Simulation summary

When LaYIn₂O₆ (space group P4/mmm, No. 123) is calculated with WC (remark: doubtful: it includes the strain energy of another functional's geometry), the formation energy is -2.1 eV per atom.
When Bi8TeSe3O2 (space group Pm) is calculated with SevenNet-0 (machine-learned potential) (remark: doubtful: it includes the strain energy of another functional's geometry), the formation energy is -0.4 eV per atom.
We ran r²SCAN on Mg₂CuAlTe₄ (space group I4̄2m, No. 121) and found that its formation energy is -0.7 eV per atom.
We ran SevenNet-l3i5 (machine-learned potential) on VCrN (space group P-31m) and found that its formation energy is -0.7 eV per atom.
When Sr2SnPbO6 (space group C2/m) is calculated with LAK (remark: doubtful: it includes the strain energy of another functional's geometry), the formation energy is -2.2 eV per atom.
We ran GGA-PBEsol on HgS (space group P4₂/mnm, No. 136) and found that its formation energy is -0.1 eV per atom. When HgS (phase not stated) is measured, the formation enthalpy is -58.2 kJ/mol (298 K).
When VMo₂Si₂C₅ (space group P3m1, No. 156) is calculated with MS2 (remark: doubtful: it includes the strain energy of another functional's geometry), the formation energy is 0.3 eV per atom.
When AgCu₃Al₆ (space group P3m1, No. 156) is calculated with mBEEF (remark: doubtful: it includes the strain energy of another functional's geometry), the formation energy is -0.2 eV per atom.
When HfNiGe (space group Pnma, No. 62) is calculated with PET-OMat-S (machine-learned potential), the formation energy is -0.7 eV per atom.
When Co5GaAl4 (space group P4/mmm) is calculated with HSE, the formation energy is -0.4 eV per atom.
We ran r2SCAN+D3(BJ)-ATM on PdAu6Sn (space group I4/mmm) and found that its formation energy is -0.1 eV per atom.
When Rb₂CdTiO₄ (space group I4̄, No. 82) is calculated with r²SCAN, the formation energy is -2.3 eV per atom.
We ran SCAN+rVV10 on Ti₄MoCu₃ (space group P4/mmm, No. 123) (remark: doubtful: it includes the strain energy of another functional's geometry) and found that its formation energy is -0.2 eV per atom.
When Cs₃Rb₂CuSbAs (space group R3m, No. 160) is calculated with HSE, the formation energy is -0.4 eV per atom.
When InAl₄N₂P₃ (space group I4̄m2, No. 119) is calculated with r²SCAN, the formation energy is -0.7 eV per atom.
When PbZn₄Te₅ (space group I4̄m2, No. 119) is calculated with GGA-PBEsol, the formation energy is -0.3 eV per atom.
We ran DFT-LDA on Ca₃RhO₆ (space group Fm3̄m, No. 225) (remark: doubtful: it includes the strain energy of another functional's geometry) and found that its formation energy is -2.4 eV per atom.
When Ni₇Ag (space group Fm3̄m, No. 225) is calculated with r²SCAN, the formation energy is 0.2 eV per atom.
We ran RPA@r2SCAN on Zn2Si (space group Fm-3m) and found that its formation energy is 0.1 eV per atom.
When MoMnF5 (space group C2/c) is calculated with r²SCAN, the formation energy is -2.7 eV per atom.
When Ti₆Ga₂C (space group Fm3̄m, No. 225) is calculated with r²SCAN (remark: doubtful), the formation energy is -0.5 eV per atom.
When BaCuZn₂ (space group R3m, No. 160) is calculated with GGA-PBEsol, the formation energy is -0.1 eV per atom.
We ran DFT-LDA on Cd₂SSe (space group P3m1, No. 156) (remark: doubtful: it includes the strain energy of another functional's geometry) and found that its formation energy is -0.6 eV per atom.
We ran HSE on CaMg₅As₄ (space group P3̄m1, No. 164) and found that its formation energy is -0.9 eV per atom.
When NaGaTe2 (space group Cccm) is calculated with HSE, the formation energy is -0.6 eV per atom.
When Zr₃W₂ (space group I4/mmm, No. 139) is calculated with PET-MAD-S 1.6 (machine-learned potential), the formation energy is 0.2 eV per atom.
When KRb₅Au₂Br₄ (space group C2/m, No. 12) is calculated with r²SCAN, the formation energy is -1.5 eV per atom.
When AgCu₂ (space group Cmcm, No. 63) is calculated with MACE-MPA-0 (machine-learned potential), the formation energy is 0.1 eV per atom.
We ran vdW-DF-cx on MgLaNi₂In₂ (space group P3̄m1, No. 164) (remark: doubtful: it includes the strain energy of another functional's geometry) and found that its formation energy is -0.2 eV per atom.
When TiSn2NbSe8 (space group P3m1) is calculated with BEEF-vdW, the formation energy is -0.6 eV per atom.
When La₄PTe₂Se (space group P2/m, No. 10) is calculated with HSE, the formation energy is -2.0 eV per atom.
When In₃Ga₂P₅ (space group R3̄m, No. 166) is calculated with GGA-PBEsol, the formation energy is 0.0 eV per atom.